DFT results

Q: What does r2SCAN+rVV10 give for the (12-30) surface of CsSn6Te8 in No. 147 (remark: perhaps lowered by a distortion)?
A: The surface formation energy is 0.3 J/m².

Task: estimate the r²SCAN result for the (101) surface of Nb3Si in No. 82.
Answer: surface formation energy 2.5 J/m²